Calculated properties

In experiments on TaAl3 (I4/mmm), the resistivity is 141.9 μΩ cm.
Task: estimate the DFT (r2SCAN) result for D022 tantalum trialuminide (remark: doubtful).
Answer: bulk resistivity at room temperature 24.6 μΩ-cm

Task: estimate the DFT (r2SCAN) result for Mg₄SrS₅ (space group C2/m).
Answer: total (electronic + ionic) dielectric constant 18.5